Calculated properties

r2SCAN meta-GGA predicts that Ru (Fm-3m) ([211] tensile deformation with full transverse and shear relaxation) has a true tensile stress (at 1% tensile strain) of 4.93 GPa, a true tensile stress (at 2.5% tensile strain) of 11.7 GPa and a true tensile stress (at 5% tensile strain) of 21.8 GPa.